At the WC level, Mg4GeSiO8 [No. 156] (cell parameters taken from Mg4SnSiO8) shows a calculated band gap of 3.67 eV. According to PET-MAD-S 1.6 (machine-learned potential), CaPbF6 [No. 148] has an elastic constant C44 of 19.78 GPa, a Poisson's ratio (Hill average) of 0.018, a longitudinal speed of sound in a polycrystal of 2.166 km/s, a transverse speed of sound in a polycrystal of 1.517 km/s and an elastic Debye temperature of 189.8 K. According to DFT (PBEsol), HgZn2SSe2 [No. 44] has a formation energy of -0.51 eV per atom. According to r2SCAN meta-GGA, TiPdCuAu [No. 119] has a lowest optical phonon at the zone centre (negative if imaginary) of 126.5 cm⁻¹. At the DFT (PBEsol) level, RbMgAuSe2 [P2/c] (remark: doubtful: it relaxed to a cell whose proportions differ from the given one's by over 8%) shows a transverse speed of sound in a polycrystal of 1.145 km/s and an elastic Debye temperature of 127.1 K. At the HSE06 hybrid DFT level, ordered Ta0.75Nb0.25Pd [No. 139] shows a density of states within about 0.4 eV of the Fermi level of 0.568 states/eV per atom, a highest zone-centre vibration of the computed cell of 227.4 cm⁻¹ and an energy of mixing from NbPd and TaPd in the P4/mmm structure of -2.306 meV/atom. At the B3LYP+SOC level, ordered Hg0.25Zn0.75Se [No. 215] shows a volume of 25.7 Å³ per atom. At the DFT (PBEsol) level, BaZnF4 [No. 63] shows a formation energy of -3.09 eV per atom. According to PET-OMat-S (machine-learned potential), HgMnSSe [Cm] (remark: not the ground state) has an elastic Debye temperature of 173.3 K. At the PBEsol+D3 level, Cu2AlInSeSTe2 [No. 1] (remark: doubtful: it includes the strain energy of another functional's geometry) shows an energy of mixing from Cu2Al2SeSTe2 and Cu2In2SeSTe2 in the C2 structure of 2.068 meV/atom. According to HSE06 hybrid DFT, ordered Ge0.25Si0.75 [No. 115] (-0.75% (001) biaxial strain) has a calculated smallest direct gap of 1.274 eV. According to SCAN+rVV10, BaAlAs2O8 [No. 164] has a formation energy of -2.09 eV per atom. According to HSE12, Hf3TiZr4N2 [No. 69] has a calculated band gap of 0.00 eV. According to r2SCAN meta-GGA, CdCo2P2 [No. 139] (+1.5% biaxial strain in (100), no Poisson relaxation) has a density of states within about 0.2 eV of the Fermi level of 0.648 states/eV per atom, an energy relative to the unstrained cell of 6.803 meV/atom and a mean in-plane stress, positive in tension of 5.135 GPa. At the DFT (PBEsol) level, SrRuZn [No. 187] shows a formation energy of 0.29 eV per atom. At the HSE06 hybrid DFT level, MgBiS2I [No. 12] shows a mean electron effective mass of 0.37 electron masses.